Simulation summary

HSE06 hybrid DFT predicts that Ag2Al2S2TeSe (P1) has a bulk elastic modulus of 56 GPa.